First-principles data

the U-Sc-Ni compound USc2Ni9 [R-3m, rhombohedral] was studied in r2SCAN meta-GGA, where its transport spin polarization (negative if minority spins dominate) equals -18 %, its minimum plasma energy ħω_p over all directions equals 2.32 eV, its largest principal plasma frequency equals 2.37 eV, its ρλ product equals 18.9 10⁻¹⁶ Ω m², its resistivity × electron MFP, best axis equals 18.3 10⁻¹⁶ Ω m² and its ρλ along the worst axis equals 20.3 10⁻¹⁶ Ω m².
Within r2SCAN meta-GGA, the Y-Ni-Al compound YNiAl [P-62m, hexagonal] is found to have a transport spin polarization (negative if minority spins dominate) of 0.00 %, a minimum plasma energy ħω_p over all directions of 3.30 eV, a largest principal plasma frequency of 5.16 eV, a ρλ product of 12.6 10⁻¹⁶ Ω m², a resistivity × electron MFP, best axis of 8.2 10⁻¹⁶ Ω m² and a ρλ along the worst axis of 17.3 10⁻¹⁶ Ω m².
Within r2SCAN meta-GGA, B2 cobalt aluminide [Pm-3m, cubic] is found to have a transport spin polarization (negative if minority spins dominate) of 0.00 %, a minimum plasma energy ħω_p over all directions of 4.28 eV, a largest principal plasma frequency of 4.28 eV, a ρλ product of 19.5 10⁻¹⁶ Ω m², a resistivity × electron MFP, best axis of 19.5 10⁻¹⁶ Ω m² and a ρλ along the worst axis of 19.5 10⁻¹⁶ Ω m².
Within r2SCAN meta-GGA, the Lu-Mn-Al compound LuMn6Al6 [Imm2, orthorhombic] is found to have a transport spin polarization (negative if minority spins dominate) of 0.00 %, a minimum plasma energy ħω_p over all directions of 1.65 eV, a largest principal plasma frequency of 2.13 eV, a ρλ product of 33.5 10⁻¹⁶ Ω m², a resistivity × electron MFP, best axis of 24.4 10⁻¹⁶ Ω m² and a ρλ along the worst axis of 41.5 10⁻¹⁶ Ω m².
Within r2SCAN meta-GGA, MnIr5 [P2/m] is found to have a transport spin polarization (negative if minority spins dominate) of 0.00 %, a minimum plasma energy ħω_p over all directions of 3.66 eV, a largest principal plasma frequency of 6.50 eV, a ρλ product of 8.4 10⁻¹⁶ Ω m², a resistivity × electron MFP, best axis of 6.4 10⁻¹⁶ Ω m² and a ρλ along the worst axis of 15.6 10⁻¹⁶ Ω m².
Within r2SCAN meta-GGA, the Ti-Rh compound Ti3Rh2 [P4/mmm, tetragonal] is found to have a transport spin polarization (negative if minority spins dominate) of 0.00 %, a minimum plasma energy ħω_p over all directions of 2.41 eV, a largest principal plasma frequency of 4.69 eV, a ρλ product of 10.0 10⁻¹⁶ Ω m², a resistivity × electron MFP, best axis of 7.7 10⁻¹⁶ Ω m² and a ρλ along the worst axis of 25.0 10⁻¹⁶ Ω m².
the Ir-Pd compound Ir2Pd [P-3m1, trigonal] was studied in r2SCAN meta-GGA, where its transport spin polarization (negative if minority spins dominate) equals 0.00 %, its minimum plasma energy ħω_p over all directions equals 7.22 eV, its largest principal plasma frequency equals 8.13 eV, its ρλ product equals 4.9 10⁻¹⁶ Ω m², its resistivity × electron MFP, best axis equals 4.7 10⁻¹⁶ Ω m² and its ρλ along the worst axis equals 5.2 10⁻¹⁶ Ω m².
Within r2SCAN meta-GGA, the Lu-Ir-Cu compound LuIrCu [Imma, orthorhombic] is found to have a transport spin polarization (negative if minority spins dominate) of 0.00 %, a minimum plasma energy ħω_p over all directions of 3.88 eV, a largest principal plasma frequency of 4.26 eV, a ρλ product of 14.4 10⁻¹⁶ Ω m², a resistivity × electron MFP, best axis of 12.6 10⁻¹⁶ Ω m² and a ρλ along the worst axis of 16.4 10⁻¹⁶ Ω m².
the Mn-Ni compound MnNi7 [P4/mmm, tetragonal] was studied in r2SCAN meta-GGA, where its transport spin polarization (negative if minority spins dominate) equals 72 %, its minimum plasma energy ħω_p over all directions equals 5.67 eV, its largest principal plasma frequency equals 5.75 eV, its ρλ product equals 8.5 10⁻¹⁶ Ω m², its resistivity × electron MFP, best axis equals 8.3 10⁻¹⁶ Ω m² and its ρλ along the worst axis equals 8.9 10⁻¹⁶ Ω m².
Within r2SCAN meta-GGA, CaCu5-type LaCu5 [P6/mmm] is found to have a transport spin polarization (negative if minority spins dominate) of 0.00 %, a minimum plasma energy ħω_p over all directions of 4.15 eV, a largest principal plasma frequency of 6.58 eV, a ρλ product of 10.2 10⁻¹⁶ Ω m², a resistivity × electron MFP, best axis of 6.7 10⁻¹⁶ Ω m² and a ρλ along the worst axis of 13.9 10⁻¹⁶ Ω m².
CaNi2Ge2 [I4/mmm] was studied in r2SCAN meta-GGA, where its transport spin polarization (negative if minority spins dominate) equals 0.00 %, its minimum plasma energy ħω_p over all directions equals 5.27 eV, its largest principal plasma frequency equals 5.27 eV, its ρλ product equals 9.9 10⁻¹⁶ Ω m², its resistivity × electron MFP, best axis equals 9.2 10⁻¹⁶ Ω m² and its ρλ along the worst axis equals 11.7 10⁻¹⁶ Ω m².
Within r2SCAN meta-GGA, the Mg-Cu-Al compound MgCu6Al6 [Immm, orthorhombic] is found to have a transport spin polarization (negative if minority spins dominate) of 0.00 %, a minimum plasma energy ħω_p over all directions of 4.96 eV, a largest principal plasma frequency of 5.67 eV, a ρλ product of 13.6 10⁻¹⁶ Ω m², a resistivity × electron MFP, best axis of 12.3 10⁻¹⁶ Ω m² and a ρλ along the worst axis of 14.8 10⁻¹⁶ Ω m².
Within r2SCAN meta-GGA, Co2ZnGe [Fm-3m] is found to have a transport spin polarization (negative if minority spins dominate) of 0.00 %, a minimum plasma energy ħω_p over all directions of 4.64 eV, a largest principal plasma frequency of 4.64 eV, a ρλ product of 12.8 10⁻¹⁶ Ω m², a resistivity × electron MFP, best axis of 12.8 10⁻¹⁶ Ω m² and a ρλ along the worst axis of 12.8 10⁻¹⁶ Ω m².
G-phase Mg6Ni16Si7 was studied in r2SCAN meta-GGA, where its transport spin polarization (negative if minority spins dominate) equals 0.00 %, its minimum plasma energy ħω_p over all directions equals 2.37 eV, its largest principal plasma frequency equals 2.37 eV, its ρλ product equals 20.9 10⁻¹⁶ Ω m², its resistivity × electron MFP, best axis equals 20.9 10⁻¹⁶ Ω m² and its ρλ along the worst axis equals 20.9 10⁻¹⁶ Ω m².
the Nd-Ni-Ga compound Nd3Ni6Ga2 [Im-3m, cubic] was studied in r2SCAN meta-GGA, where its transport spin polarization (negative if minority spins dominate) equals 0.00 %, its minimum plasma energy ħω_p over all directions equals 2.04 eV, its largest principal plasma frequency equals 2.04 eV, its ρλ product equals 24.5 10⁻¹⁶ Ω m², its resistivity × electron MFP, best axis equals 24.5 10⁻¹⁶ Ω m² and its ρλ along the worst axis equals 24.5 10⁻¹⁶ Ω m².
Within r2SCAN meta-GGA, the holmium cobalt germanide HoCoGe [Pnma, orthorhombic] is found to have a transport spin polarization (negative if minority spins dominate) of 0.00 %, a minimum plasma energy ħω_p over all directions of 1.74 eV, a largest principal plasma frequency of 2.53 eV, a ρλ product of 22.1 10⁻¹⁶ Ω m², a resistivity × electron MFP, best axis of 16.2 10⁻¹⁶ Ω m² and a ρλ along the worst axis of 29.5 10⁻¹⁶ Ω m².
the Nb-Mo compound Nb3Mo13 [Pm-3m, cubic] was studied in r2SCAN meta-GGA, where its transport spin polarization (negative if minority spins dominate) equals 0.00 %, its minimum plasma energy ħω_p over all directions equals 6.79 eV, its largest principal plasma frequency equals 6.79 eV, its ρλ product equals 9.0 10⁻¹⁶ Ω m², its resistivity × electron MFP, best axis equals 9.0 10⁻¹⁶ Ω m² and its ρλ along the worst axis equals 9.0 10⁻¹⁶ Ω m².
Within r2SCAN meta-GGA, the manganese cobalt silicide MnCo3Si4 [R3, rhombohedral] is found to have a transport spin polarization (negative if minority spins dominate) of 96 %, a minimum plasma energy ħω_p over all directions of 0.34 eV, a largest principal plasma frequency of 0.88 eV, a ρλ product of 284.2 10⁻¹⁶ Ω m², a resistivity × electron MFP, best axis of 137.3 10⁻¹⁶ Ω m² and a ρλ along the worst axis of 611.5 10⁻¹⁶ Ω m².
Within r2SCAN meta-GGA, the Zr-Rh compound ZrRh7 [Fm-3m, cubic] is found to have a transport spin polarization (negative if minority spins dominate) of 0.00 %, a minimum plasma energy ħω_p over all directions of 6.63 eV, a largest principal plasma frequency of 6.63 eV, a ρλ product of 6.3 10⁻¹⁶ Ω m², a resistivity × electron MFP, best axis of 6.3 10⁻¹⁶ Ω m² and a ρλ along the worst axis of 6.3 10⁻¹⁶ Ω m².
the Rh-Zn compound Rh7Zn [Fm-3m, cubic] was studied in r2SCAN meta-GGA, where its transport spin polarization (negative if minority spins dominate) equals 0.00 %, its minimum plasma energy ħω_p over all directions equals 7.35 eV, its largest principal plasma frequency equals 7.35 eV, its ρλ product equals 5.4 10⁻¹⁶ Ω m², its resistivity × electron MFP, best axis equals 5.4 10⁻¹⁶ Ω m² and its ρλ along the worst axis equals 5.4 10⁻¹⁶ Ω m².
Within r2SCAN meta-GGA, the Ru-Al compound RuAl6 [Cmcm, orthorhombic] is found to have a transport spin polarization (negative if minority spins dominate) of 0.00 %, a minimum plasma energy ħω_p over all directions of 1.86 eV, a largest principal plasma frequency of 4.15 eV, a ρλ product of 25.2 10⁻¹⁶ Ω m², a resistivity × electron MFP, best axis of 17.2 10⁻¹⁶ Ω m² and a ρλ along the worst axis of 66.5 10⁻¹⁶ Ω m².
Within r2SCAN meta-GGA, B82-Zr2Al [P63/mmc, hexagonal] is found to have a transport spin polarization (negative if minority spins dominate) of 0.00 %, a minimum plasma energy ħω_p over all directions of 3.47 eV, a largest principal plasma frequency of 4.68 eV, a ρλ product of 12.7 10⁻¹⁶ Ω m², a resistivity × electron MFP, best axis of 9.4 10⁻¹⁶ Ω m² and a ρλ along the worst axis of 15.4 10⁻¹⁶ Ω m².
Fe4Co5 [I4/mmm] was studied in r2SCAN meta-GGA, where its transport spin polarization (negative if minority spins dominate) equals 74 %, its minimum plasma energy ħω_p over all directions equals 6.37 eV, its largest principal plasma frequency equals 6.76 eV, its ρλ product equals 9.0 10⁻¹⁶ Ω m², its resistivity × electron MFP, best axis equals 7.3 10⁻¹⁶ Ω m² and its ρλ along the worst axis equals 10.2 10⁻¹⁶ Ω m².
FeCo6Al5 [Cmmm] was studied in r2SCAN meta-GGA, where its transport spin polarization (negative if minority spins dominate) equals 0.00 %, its minimum plasma energy ħω_p over all directions equals 1.57 eV, its largest principal plasma frequency equals 4.31 eV, its ρλ product equals 17.5 10⁻¹⁶ Ω m², its resistivity × electron MFP, best axis equals 11.9 10⁻¹⁶ Ω m² and its ρλ along the worst axis equals 70.5 10⁻¹⁶ Ω m².
Cr3Ni12Zn [P4/mmm] was studied in r2SCAN meta-GGA, where its transport spin polarization (negative if minority spins dominate) equals 9 %, its minimum plasma energy ħω_p over all directions equals 1.69 eV, its largest principal plasma frequency equals 3.31 eV, its ρλ product equals 14.7 10⁻¹⁶ Ω m², its resistivity × electron MFP, best axis equals 11.0 10⁻¹⁶ Ω m² and its ρλ along the worst axis equals 45.8 10⁻¹⁶ Ω m².
the Mn-Al compound Mn5Al8 [I-43m, cubic] was studied in r2SCAN meta-GGA, where its transport spin polarization (negative if minority spins dominate) equals 0.00 %, its minimum plasma energy ħω_p over all directions equals 1.32 eV, its largest principal plasma frequency equals 1.32 eV, its ρλ product equals 48.5 10⁻¹⁶ Ω m², its resistivity × electron MFP, best axis equals 48.5 10⁻¹⁶ Ω m² and its ρλ along the worst axis equals 48.5 10⁻¹⁶ Ω m².
Within r2SCAN meta-GGA, the Fe-Al compound Fe5Al6 [Immm, orthorhombic] is found to have a transport spin polarization (negative if minority spins dominate) of 0.00 %, a minimum plasma energy ħω_p over all directions of 1.62 eV, a largest principal plasma frequency of 2.85 eV, a ρλ product of 29.5 10⁻¹⁶ Ω m², a resistivity × electron MFP, best axis of 18.4 10⁻¹⁶ Ω m² and a ρλ along the worst axis of 53.2 10⁻¹⁶ Ω m².
the Ni-Al compound Ni5Al3 [Cmmm, orthorhombic] was studied in r2SCAN meta-GGA, where its transport spin polarization (negative if minority spins dominate) equals 0.00 %, its minimum plasma energy ħω_p over all directions equals 3.38 eV, its largest principal plasma frequency equals 4.52 eV, its ρλ product equals 12.6 10⁻¹⁶ Ω m², its resistivity × electron MFP, best axis equals 10.7 10⁻¹⁶ Ω m² and its ρλ along the worst axis equals 18.6 10⁻¹⁶ Ω m².
Within r2SCAN meta-GGA, the Ni-Mn-Ga compound Ni2MnGa [Fm-3m, cubic] is found to have a transport spin polarization (negative if minority spins dominate) of 61 %, a minimum plasma energy ħω_p over all directions of 6.73 eV, a largest principal plasma frequency of 6.73 eV, a ρλ product of 7.1 10⁻¹⁶ Ω m², a resistivity × electron MFP, best axis of 7.1 10⁻¹⁶ Ω m² and a ρλ along the worst axis of 7.1 10⁻¹⁶ Ω m².
Within r²SCAN+rVV10, the Pr-Rh-Cu compound Pr4Rh3Cu [Pmm2, orthorhombic] is found to have a transport spin polarization (negative if minority spins dominate) of 0.00 %, a √⟨v_F²⟩ of 4.46 10⁵ m/s, a minimum plasma energy ħω_p over all directions of 3.46 eV, a ρλ product of 16.0 10⁻¹⁶ Ω m², a resistivity × electron MFP, best axis of 14.0 10⁻¹⁶ Ω m² and a ρλ along the worst axis of 20.2 10⁻¹⁶ Ω m².
Ni25Si9 [P-3] was studied in r2SCAN meta-GGA, where its transport spin polarization (negative if minority spins dominate) equals 0.00 %, its minimum plasma energy ħω_p over all directions equals 2.00 eV, its largest principal plasma frequency equals 2.47 eV, its ρλ product equals 19.6 10⁻¹⁶ Ω m², its resistivity × electron MFP, best axis equals 17.7 10⁻¹⁶ Ω m² and its ρλ along the worst axis equals 25.2 10⁻¹⁶ Ω m².
the Y-Cu-Sn compound Y2Cu2Sn [P4/mbm, tetragonal] was studied in r2SCAN meta-GGA, where its transport spin polarization (negative if minority spins dominate) equals 0.00 %, its minimum plasma energy ħω_p over all directions equals 2.80 eV, its largest principal plasma frequency equals 5.53 eV, its ρλ product equals 17.4 10⁻¹⁶ Ω m², its resistivity × electron MFP, best axis equals 9.7 10⁻¹⁶ Ω m² and its ρλ along the worst axis equals 28.8 10⁻¹⁶ Ω m².